We ran HSE06 on r2SCAN geometries on a Zn atom (bonded to 4 O at 1.91 to 2.02 Å) in amorphous ternary oxide containing indium and zinc in a mole ratio of 1 to 5 (sample 5, generated by quenching, no defect introduced) (remark: such values missed their lab check; a learned potential made the glass) and found that its ⁶⁷Zn C_Q is -16.2 MHz. We ran LAK on r2SCAN geometries on a Zn atom (bonded to 5 O; to 4 O without the defect; 3.73 Å from the defect) at an O vacancy with one H 2.9 Å away (charge -1; as H on metal; the missing O was bonded to 3 Ga; the metals nearest to the vacant site are Ga at 1.5 Å, Ga at 1.6 Å, Ga at 2.1 Å, Ga at 3.1 Å and Ga at 3.5 Å) in amorphous Ga-Zn oxide (Ga:Zn = 5:1) (remark: such values missed their lab check; a learned potential made the glass; metals trap two of the electrons) and found that its ⁶⁷Zn C_Q is 12.2 MHz. We ran r²SCAN on a Zn atom (bonded to 4 O at 1.95 to 2.03 Å) (the lower in coupling of 2 such) in amorphous In-Zn oxide (In:Zn = 1:2) (defect-free, quenched sample 3) (remark: such values missed their lab check; a learned potential made the glass) and found that its ⁶⁷Zn C_Q is 14.8 MHz and its η (EFG) is 0.77. We ran HSE06 on r2SCAN geometries on a Zn atom (bonded to 4 O; 3.80 Å from the defect) at an O vacancy with one H 3.2 Å away (charge -1; as H on metal; the missing O was bonded to 2 In, 1 Ga and 1 Zn; the metals nearest to the vacant site are Ga at 1.5 Å, In at 1.9 Å, In at 2.1 Å, Ga at 3.7 Å and In at 3.8 Å) in amorphous In-Ga-Zn oxide (In:Ga:Zn = 4:1:1) (remark: such values missed their lab check; a learned potential made the glass; it may ionize in a larger cell; metals trap two of the electrons, and in HSE06 such forms are almost never as stable as charge +1; includes a lasting rearrangement of the glass) and found that its ⁶⁷Zn C_Q is 18.7 MHz. We ran HSE06 on r2SCAN geometries on a Zn atom (bonded to 4 O; to 5 O without the defect; 2.61 Å from the defect) at an O vacancy (charge +2; the missing O was bonded to 2 Ga and 2 Zn; nearest metals Ga at 1.8 Å, Ga at 2.0 Å, Zn at 2.1 Å, Zn at 2.6 Å and Zn at 3.4 Å) in amorphous ternary oxide containing gallium and zinc in a mole ratio of 1 to 1 (remark: such values missed their lab check; a learned potential made the glass) and found that its ⁶⁷Zn C_Q is 22.4 MHz. We ran HSE06 on r2SCAN geometries on a Zn atom (neighbours O at 1.96, 2.02 and 2.03 Å; H at 1.61 Å; nearest metal Zn at 2.65 Å; 1.61 Å from the defect) at an O vacancy with one H 2.1 Å away (charge -1; as H on metal; the missing O was bonded to 2 In, 1 Ga and 1 Zn; the metals nearest to the vacant site are In at 1.3 Å, In at 2.1 Å, Ga at 2.3 Å, Zn at 2.7 Å and Ga at 3.4 Å) in melt-quenched amorphous InGaZnO$_{4}$ (quench rate 3 K/ps) (remark: such values missed their lab check; a learned potential made the glass; metals trap two of the electrons, and in HSE06 such forms are almost never as stable as charge +1) and found that its ⁶⁷Zn C_Q is -14.9 MHz and its η (EFG) is 0.22. We ran r²SCAN on a Zn atom (bonded to 4 O; 3.72 Å from the defect) at an O vacancy holding two H (charge +2; as one H on metal and a hydroxyl; the missing O was bonded to 2 In and 2 Zn; nearest metals In at 2.1 Å, In at 2.2 Å, Zn at 2.6 Å, Zn at 3.1 Å and Zn at 3.2 Å) in amorphous In-Ga-Zn oxide (In:Ga:Zn = 2:1:3) (remark: such values missed their lab check; a learned potential made the glass) and found that its ⁶⁷Zn C_Q is -15.4 MHz and its η (EFG) is 0.69. When a Zn atom (bonded to 4 O; 3.81 Å from the defect) at interstitial H (charge -1; as a hydroxyl; nearest metals Zn at 2.3 Å, Zn at 2.6 Å, In at 2.7 Å, In at 2.9 Å and In at 2.9 Å) in amorphous mixed oxide of indium, gallium and zinc in the atomic proportions 5:1:6 is calculated with LAK on r2SCAN geometries (remark: such values missed their lab check; a learned potential made the glass; it may ionize in a larger cell; metals trap two of the electrons, and in HSE06 such forms are almost never as stable as charge +1; includes a lasting rearrangement of the glass), the ⁶⁷Zn C_Q is 16.9 MHz. When a Zn atom (bonded to 4 O; 3.77 Å from the defect) at an O vacancy holding one H (charge -1; as H on metal; the missing O was bonded to 1 In, 1 Ga and 2 Zn; nearest metals Ga at 1.7 Å, Zn at 1.9 Å, Zn at 1.9 Å, In at 2.6 Å and Ga at 3.2 Å) in amorphous In-Ga-Zn oxide (In:Ga:Zn = 4:2:3) is calculated with HSE06 on r2SCAN geometries (remark: such values missed their lab check; a learned potential made the glass; metals trap two of the electrons, and in HSE06 such forms are almost never as stable as charge +1), the ⁶⁷Zn C_Q is -19.9 MHz. When a Zn atom (bonded to 5 O; 3.85 Å from the defect) at an O vacancy holding two H (charge 0; as two H on metals; the missing O was bonded to 4 In; nearest metals In at 1.9 Å, In at 2.1 Å, In at 2.4 Å, In at 2.6 Å and In at 3.4 Å) in amorphous ternary oxide containing indium and zinc in a mole ratio of 2 to 1 is calculated with HSE06 on r2SCAN geometries (remark: such values missed their lab check; a learned potential made the glass; the sign means little, as η is near 1), the ⁶⁷Zn C_Q is -18.6 MHz. When a Zn atom (bonded to 4 O; 3.65 Å from the defect) at interstitial H (charge -1; as a hydroxyl; nearest metals Zn at 2.4 Å, Zn at 2.4 Å, Zn at 2.7 Å, Zn at 2.9 Å and Ga at 3.3 Å) in amorphous ternary oxide containing gallium and zinc in a mole ratio of 1 to 2 is calculated with HSE06 on r2SCAN geometries (remark: such values missed their lab check; a learned potential made the glass; metals trap two of the electrons, and in HSE06 such forms are almost never as stable as charge +1; includes a lasting rearrangement of the glass), the ⁶⁷Zn C_Q is -8.8 MHz. When a Zn atom (bonded to 6 O; 3.85 Å from the defect) at an O vacancy (charge +2; the missing O was bonded to 3 Ga and 1 Zn; nearest metals Ga at 2.4 Å, Ga at 2.4 Å, Ga at 2.5 Å, Zn at 2.7 Å and Zn at 3.0 Å) in amorphous ternary oxide containing gallium and zinc in a mole ratio of 2 to 1 is calculated with HSE06 on r2SCAN geometries (remark: such values missed their lab check; a learned potential made the glass; includes a lasting rearrangement of the glass; the sign means little, as η is near 1), the ⁶⁷Zn C_Q is 15.2 MHz. When a Zn atom (neighbours O at 1.94, 1.98 and 2.05 Å; H at 1.66 Å; nearest metal Zn at 2.84 Å; 1.66 Å from the defect) at an O vacancy holding two H (charge 0; as two H on metals; the missing O was bonded to 2 Ga and 1 Zn; nearest metals Ga at 1.8 Å, Zn at 2.0 Å, Ga at 2.8 Å, Zn at 3.2 Å and Zn at 3.3 Å) in amorphous Ga-Zn oxide (Ga:Zn = 1:5) is calculated with HSE06 on r2SCAN geometries (remark: such values missed their lab check; a learned potential made the glass; includes a lasting rearrangement of the glass), the ⁶⁷Zn C_Q is 15.5 MHz and the η (EFG) is 0.29. We ran LAK on r2SCAN geometries on a Zn atom (bonded to 4 O; 3.27 Å from the defect) at interstitial H (charge +1; as a hydroxyl; nearest metals Zn at 2.2 Å, Zn at 2.3 Å, Zn at 2.5 Å, Zn at 2.7 Å and Zn at 2.7 Å) in amorphous ternary oxide containing indium and zinc in a mole ratio of 1 to 3 (remark: such values missed their lab check; a learned potential made the glass) and found that its ⁶⁷Zn C_Q is 27.6 MHz. We ran HSE06 on r2SCAN geometries on a Zn atom (bonded to 4 O at 1.88 to 2.08 Å) in amorphous In-Ga-Zn oxide (In:Ga:Zn = 2:3:1) (defect-free, quenched sample 8) (remark: such values missed their lab check; a learned potential made the glass) and found that its ⁶⁷Zn C_Q is 23.6 MHz. When a Zn atom (bonded to 4 O; to 5 O without the defect; 2.62 Å from the defect) at an O vacancy holding two H (charge +2; as one H on metal and a hydroxyl; the missing O was bonded to 2 In and 2 Zn; nearest metals Zn at 1.9 Å, In at 2.2 Å, In at 2.5 Å, Zn at 2.6 Å and Ga at 3.3 Å) in amorphous mixed oxide of indium, gallium and zinc in the atomic proportions 1:1:2 is calculated with r²SCAN (remark: such values missed their lab check; a learned potential made the glass), the ⁶⁷Zn C_Q is 20.5 MHz and the η (EFG) is 0.74. We ran HSE06 on r2SCAN geometries on a Zn atom (bonded to 4 O at 1.91 to 2.07 Å) in amorphous mixed oxide of indium, gallium and zinc in the atomic proportions 1:2:1 (sample 8, generated by quenching, no defect introduced) (remark: such values missed their lab check; a learned potential made the glass) and found that its ⁶⁷Zn C_Q is 25.0 MHz. When a Zn atom (bonded to 3 O; 3.34 Å from the defect) at an O vacancy with one H 2.9 Å away (charge -1; as H on metal; the missing O was bonded to 1 Ga and 2 Zn; the metals nearest to the vacant site are Ga at 1.5 Å, Zn at 1.7 Å, Zn at 1.8 Å, Zn at 2.7 Å and Ga at 3.3 Å) in amorphous mixed oxide of indium, gallium and zinc in the atomic proportions 1:3:6 is calculated with HSE06 on r2SCAN geometries (remark: such values missed their lab check; a learned potential made the glass; metals trap two of the electrons, and in HSE06 such forms are almost never as stable as charge +1), the ⁶⁷Zn C_Q is 56.9 MHz. When a Zn atom (bonded to 4 O; 3.25 Å from the defect) at an O vacancy with one H 2.3 Å away (charge -1; as H on metal; the missing O was bonded to 2 In and 1 Zn; the metals nearest to the vacant site are In at 1.6 Å, In at 1.8 Å, Zn at 2.3 Å, Zn at 2.8 Å and Zn at 3.3 Å) in amorphous mixed oxide of indium, gallium and zinc in the atomic proportions 2:1:2 is calculated with r²SCAN (remark: such values missed their lab check; a learned potential made the glass; metals trap two of the electrons, and in HSE06 such forms are almost never as stable as charge +1; the sign means little, as η is near 1), the ⁶⁷Zn C_Q is -19.0 MHz and the η (EFG) is 0.99. When a Zn atom (neighbours O at 2.01, 2.06, 2.13 and 2.21 Å; H at 1.64 Å; nearest metal Ga at 2.86 Å; 1.64 Å from the defect) at an O vacancy with one H 2.9 Å away (charge -1; as H on metal; the missing O was bonded to 2 In, 1 Ga and 1 Zn; the metals nearest to the vacant site are Ga at 1.4 Å, In at 2.0 Å, In at 2.2 Å, Zn at 2.4 Å and Ga at 3.2 Å) in amorphous mixed oxide of indium, gallium and zinc in the atomic proportions 3:1:1 is calculated with r²SCAN (remark: such values missed their lab check; a learned potential made the glass; the structure isn't a minimum in HSE06; it may ionize in a larger cell; metals trap two of the electrons, and in HSE06 such forms are almost never as stable as charge +1), the ⁶⁷Zn C_Q is 27.4 MHz and the η (EFG) is 0.66. We ran LAK on r2SCAN geometries on a Zn atom (bonded to 4 O; 3.17 Å from the defect) at interstitial H (charge -1; as H on metal; nearest metals Zn at 1.9 Å, In at 1.9 Å, Zn at 2.2 Å, Zn at 2.5 Å and Zn at 3.2 Å) in amorphous mixed oxide of indium, gallium and zinc in the atomic proportions 1:1:4 (remark: such values missed their lab check; a learned potential made the glass; usually not the lowest form at this charge; includes a lasting rearrangement of the glass; the sign means little, as η is near 1) and found that its ⁶⁷Zn C_Q is -15.2 MHz. When a Zn atom (bonded to 5 O at 1.99 to 2.08 Å) in amorphous mixed oxide of indium, gallium and zinc in the atomic proportions 1:4:1 (sample 5, generated by quenching, no defect introduced) is calculated with HSE06 on r2SCAN geometries (remark: such values missed their lab check; a learned potential made the glass), the ⁶⁷Zn C_Q is 18.9 MHz.